Simulation summary

Formula; Symmetry; Case; Method; Remark; Result
As vacancy close to the interface between Al2O3 and the cation-terminated (001) surface of In0.5Ga0.5As; -; 1.9 Å into the In0.5Ga0.5As from interface 2, the lower cation-terminated (001) face of In0.5Ga0.5As against Al2O3, at a site bonded to 2 Ga + 2 In; TASK; "one site in one model; includes a wider rearrangement of the stack; the same calculation in HSE06 missed its lab check"; "effective correlation energy U (charge 0) -0.02 eV; effective correlation energy U (charge -1) 0.97 eV"
indium zinc oxide (amorphous, 1 In per 3 Zn); -; O atom (bonded to 1 In and 3 Zn at 1.88 to 2.19 Å), defect-free, quenched sample 4; HSE06 on r²SCAN geometries; "such values missed their lab check; a learned potential made the glass"; quadrupole coupling C_Q of ¹⁷O 3.00 MHz
gas-phase dissociation VEtCl3⁻ → VEtCl2⁻ (rearranged) + Cl; -; -; ωB97M-V//ωB97X-D3(BJ); not checked against measurements; dissociation energy at 0 K 4.54 eV
δ-ZnCl2(100); -; reaction Zn(CH3)* + Cl* → Zn vacancy + ZnCl(CH3)(g) at a top Zn atom (originally bonded to 4 Cl), 1.82 nm² cell; ωB97M-V//r²SCAN+rVV10; "not checked against measurements; a state may be metastable"; desorption energy of the etch product 1.66 eV
dimer-reconstructed Si(100)-(2×1) surface with each dimer atom capped by one H; -; "etch step (*Ge)(*Si)(*SiH)SiH + F2(g) → (*Si)(*SiH)SiHF + *GeF (F2 breaking the Si-Ge back bond; Ge in place of one of the site's Si neighbours), 1.18 nm² cell"; r²SCAN+rVV10; -; "length of the new Si-F bond in the product 1.60 Å; length of the new Ge-F bond in the product 1.80 Å"
amorphous In-Ga oxide (In:Ga = 1:5); -; "O atom (bonded to 2 In and 2 Ga; 3.58 Å from the defect) at an O vacancy holding two H (charge +2; as one H on metal and a hydroxyl; the missing O was bonded to 1 In and 3 Ga; nearest metals Ga at 1.9 Å, Ga at 2.2 Å, Ga at 2.3 Å, In at 2.5 Å and Ga at 3.6 Å)"; r2SCAN; "not checked against measurements; a learned potential made the glass; without the cell's charged background, about 0.2 eV higher per unit of positive charge; with the core hole its sign may differ"; "initial-state O 1s binding-energy shift (relative to its element's mean in the defect-free film) 0.30 eV; initial-state O 1s binding-energy shift (relative to the same atom without the defect) 0.34 eV"
amorphous SiCN:H with a hydrogen content of 39 at.% (simulation cell Si36N22C28H54); -; one HCl molecule, at one cell's bottleneck, centred 0.97 Å from the nearest atom of the undisturbed glass, closest contact H to H 1.86 Å; PBE0-D3(BJ) on r²SCAN+rVV10 geometries; "not checked against measurements; the glass is a bond-switching model; for the intact gas, which may also react with the glass; the gas reacts beyond the saddle; one of the path's saddles is unconfirmed, so the barrier may be too low; the top is approximate, as no saddle converged"; "barrier to permeation (highest point of the easiest path through the glass, relative to the free gas) 0.60 eV; barrier to diffusion (highest point of the easiest path through the glass, relative to the lowest site) 0.99 eV"
β-Si3N4(0001) with 6.0 NH2 and 6.0 NH per nm²; -; etch step (*N)2(*NH)Si(NH2) + HF(g) → (*N)(*NH)SiF(NH2) + *NH (HF breaking the Si-N back bond (to *N)), 1.50 nm² cell; transition-state theory on HSE06-D3(BJ)//r²SCAN+rVV10; "r2SCAN+rVV10 missed its lab check on barriers; a higher saddle may lie on the way"; "log10 of the rate of crossing the barrier in s⁻¹ (from the gas at 1 Torr, per free site, 250 °C) -10.7; log10 of the rate of crossing the barrier in s⁻¹ (from the gas at 1 Torr, per free site, 600 °C) -5.4; log10 of the rate constant of crossing the barrier in s⁻¹ (from the adsorbed state, 25 °C) -22.1; log10 of the rate constant of crossing the barrier in s⁻¹ (from the adsorbed state, 250 °C) -7.3; log10 of the rate constant of crossing the barrier in s⁻¹ (from the adsorbed state, 600 °C) 0.6"
a-Ta2O5 with a surface OH coverage of 4.7 per nm²; -; "reaction O-[C3H9Si]* + HfCl4 → O-HfCl3* + [C3H9Si]Cl at a full inhibitor layer of (dimethylamino)trimethylsilane (bound by SiMe3(NMe2) + H* → SiC3H9* + C2H7N; 3.9 per nm²), 1.27 nm² cell"; optB88-vdW//r²SCAN+rVV10; "not checked against measurements; one patch of a glass that a learned potential made; the slab has a lower form"; "reaction energy (from the separated reactants to the adsorbed products) 0.73 eV; reaction energy (from the separated reactants to the separated products) 0.14 eV"
the reaction Hf(NH2)Cl4* + H* → Hf(NH2)Cl3* + HCl* on Hf/N-terminated HfN(100); -; -; RPBE//rev-vdW-DF2; "the program warned about an electronic state; close to its periodic image, so may depend on the cell's size; freeing the products takes more than this barrier; only an estimate, as no saddle converged; a reactant or product has no intact minimum"; activation barrier from the separately adsorbed reactants 2.47 eV
thallium interstitial in hydrogenated silicon nitride glass (SiN:H), 20 at.% hydrogen; -; charge 0, mean over cells' lowest sites; r2SCAN; "the glass is a bond-switching model; the guest binds to a flaw of the glass in some cells"; "Bader charge of Tl 0.36 e; net spin moment 1 μB"
N_O defect in a-Ga-Zn-O (Ga/Zn = 1/5); -; mean over sites; DD-PBE0; "a learned potential made the glass; not checked against measurements, and a related check on crystals missed; a single hole may be bound too weakly"; effective correlation energy U 0.37 eV
bixbyite indium(III) oxide; No. 206; point defect Li_In, charge -2, on the In site with 6 O at 2.13 to 2.23 Å, atom: O with 1 Li at 2.06 Å and 3 In at 2.13 to 2.17 Å, 2.1 Å from the defect; r²SCAN ΔSCF; such values missed their lab check; "core-level O 1s binding-energy shift (relative to the perfect crystal) -1.29 eV; initial-state part of the O 1s shift (relative to the perfect crystal) -1.33 eV; final-state (screening) part of the O 1s shift (relative to the perfect crystal) 0.04 eV"
unsupported (011) thin film of polar orthorhombic HfO2 (space group Pmn21) with a thickness of 8 metal-atom layers; -; indexed on a 3.4 × 5.1 × 3.8 Å cell, bare, faces named by its polarization as cut; one-shot HSE06 on r²SCAN+rVV10 orbitals and geometries; not checked against measurements; energy of the crystal that it was cut from relative to the bulk monoclinic (P21/c) phase 136.2 meV per cation
the reaction SiH4* → SiH3* + H* on Ru(10-11); -; -; harmonic transition-state theory on RPBE//rev-vdW-DF2; "a stray imaginary mode, so a lower structure may lie near; it probably has a faster way to split; no saddle was found on the path; further bonds break past the saddle"; "log10 of the backward rate constant in s⁻¹ (300 °C, per site at unit coverages) 6.4; log10 of the reaction probability per collision from the gas (300 °C) 0.0"
F-terminated β-Ga2O3(010) (11.6 F/nm²); -; reaction Ga* + 3 F* + PEt3(g) → Ga vacancy + GaF3(PEt3)(g) at a top Ga atom (originally bonded to 3 F and 2 O), 1.37 nm² cell; r²SCAN+rVV10; "not checked against measurements; the surface is metastable, as it has a lower form"; overall reaction energy per atom removed 2.97 eV
an O vacancy in amorphous In-Ga-Zn oxide (In:Ga:Zn = 3:1:1); -; 168-atom sample no. 5; DD-PBE0; "a learned potential made the glass; not checked against measurements"; transition level below conduction band (+2/0, between each charge's most stable site) 0.18 eV
hydrolysis of the Si–C bond of Si(OSiH3)(OH)2-CH3 (a low-k organosilicate cluster model) in aqueous solution; -; 3 further explicit waters, in pure water, associative path; LC-ωPBE-D3(BJ)/SMD//B3LYP-D4; "this method missed its lab check; in ωB97M-V/SMD it lies below a neighboring minimum, so is no barrier from that side"; Gibbs energy of the first transition state relative to the separated reactants (Si-O forms and 2 H transfers, 25 °C) 102.0 kJ/mol
bare TiN(111), ending in Ti; -; "surface Ti atom (bonded to 6 N; 2.3 Å below the surface's top heavy atom; one of 12 alike)"; r²SCAN on r²SCAN+rVV10 geometries; -; "Bader charge of Ti (ground state) 1.77 e; Bader charge of Ti (with the core hole, counting its charge) 1.41 e"
BuSH adsorbed on Mo(110), with half a layer of O in threefold hollows (2×1); -; coverage 0.89 per nm², intact; vdW-DF2; "not checked against measurements; at best metastable, as a reacted form is lower in r2SCAN+rVV10"; adsorption energy (negative if bound) -0.96 eV
isolated neutral C–Nb atom pair; -; lowest electronic state found; scalar-relativistic r²SCAN; -; "energy of the next electron configuration found above the lowest (0.6 Å apart) 0.38 eV; energy of the next electron configuration found above the lowest (0.7 Å apart) 0.66 eV; energy of the next electron configuration found above the lowest (0.9 Å apart) 0.82 eV; energy of the next electron configuration found above the lowest (1 Å apart) 0.21 eV; energy of the next electron configuration found above the lowest (1.1 Å apart) 0.96 eV; energy of the next electron configuration found above the lowest (1.3 Å apart) 0.57 eV"
amorphous InGaZnO4 (a-InGaZnO4); -; In atom (bonded to 5 O at 2.02 to 2.63 Å), defect-free, quenched sample 7; LAK on r²SCAN geometries; "such values missed their lab check, which had only other elements; a learned potential made the glass; the sign means little, as η is near 1"; quadrupole coupling C_Q of ¹¹⁵In -43 MHz
α-quartz silica; -; point defect B_i, charge -1; r2SCAN; -; "Bader charge of O (mean over 3 atoms 3.1 Å from the defect's centre) -1.62 e; Bader charge of O (one atom 3.4 Å from the defect's centre) -1.62 e; Bader charge of Si (one atom 3.5 Å from the defect's centre) 3.23 e; Bader charge of O (mean over 2 atoms 3.6 Å from the defect's centre) -1.62 e; Bader charge of O (one atom 4.1 Å from the defect's centre) -1.60 e; Bader charge of Si (one atom 5.5 Å from the defect's centre) 3.23 e"
gas-phase dissociative ionization e⁻ + Ta(O)Me → TaMe + O⁺ + 2 e⁻; -; -; B2GP-PLYP-D3(BJ)//ωB97X-D3(BJ); not checked against measurements; thermochemical threshold energy at 0 K 21.77 eV